DFT results

Sr2AgZn(110) slab (space group P4/mmm, no. 123), t_film = 5.4 Å
functional: DFT-PBEsol
workfunction: 2.59 eV

La6ZnIn (space group I4/mmm), (100) surface, 7.9 Å film
functional: DFT (r2SCAN)
DOS within ~0.2 eV of EF: 1.105 states/eV per atom

CuCo3Ni2S8 (space group R3m, no. 160), neutral V_Ni center (6-fold site), supercell size: 28 atoms
functional: DFT (r2SCAN)
DOS within ~0.4 eV of EF: 0.542 states/eV per atom

YPt2Cu (space group P4/mmm), neutral Pt vacancy, 32-atom cell
functional: SG4
remark: doubtful
DOS within ~0.4 eV of EF: 0.226 states/eV per atom

Sc4IrNiCu2 (space group R-3m, no. 166), neutral Sc_Cu center, 32-atom supercell, elemental reference states
functional: hybrid DFT (HSE06)
remark: doubtful: it includes the strain energy of another functional's geometry
E_f: 1.64 eV

Pt2GeBi (space group Pbcm, no. 57)
functional: SG4
remark: doubtful: it includes the strain energy of another functional's geometry
ΔEf: -0.35 eV atom⁻¹

BaSnS3(010) slab (space group Pnma, no. 62), t_film = 5.9 Å
functional: hybrid DFT (HSE06)
electron affinity χ: 3.37 eV

RhCo4 (space group I4/mmm, no. 139)
functional: PBEsol+SOC
net magnetic moment μ: 1.40 Bohr magnetons per atom

SmNi2Ge2 (space group I4/mmm)
functional: DFT (r2SCAN)
DOS within ~0.4 eV of EF: 1.268 states/eV per atom
near-EF spin polarization: 39.48 %
largest local magnetic moment (spin contribution): 5.565 Bohr magnetons

NbPd2, (110) thin film, t ≈ 9 Å, outermost Nb atoms replaced with Ta
functional: HSE12s
DOS within ~0.2 eV of EF: 0.558 states/eV per atom

Ag2CuSn (space group P4/mmm, no. 123), neutral V_Cu center, 32-atom supercell, elemental reference states
functional: optB88-vdW
remark: doubtful: it includes the strain energy of another functional's geometry
E_f: -0.13 eV

ScAlO3(010) slab (space group P21/m, no. 11), t_film = 11.3 Å
functional: DFT-PBEsol
surface energy γ: 1.56 J/m2

Na3BrI2(001) slab (space group Immm, no. 71), t_film = 13.3 Å
functional: HSEsol
valence band maximum below the vacuum level: 6.45 eV

ScRhCuAl(110) slab (space group F-43m, no. 216), t_film = 10.9 Å
functional: DFT (r2SCAN)
mean NN distance: 2.606 Å
height difference between the highest and lowest nuclei in the film: 9.054 Å
shortest nearest-neighbor distance: 2.528 Å

BaSrSeTe(11-20) slab (space group R3m, no. 160), t_film = 7.0 Å
functional: DFT-PBEsol
valence band maximum below the vacuum level: 3.75 eV

Hf3Sc3Mn2Ru4 (space group I4/mmm, no. 139)
functional: DFT (r2SCAN)
remark: doubtful: it includes the strain energy of another functional's geometry
formation energy referenced to the P4/mmm phases of Sc3MnRu2 and Hf3MnRu2: 6.813 meV/atom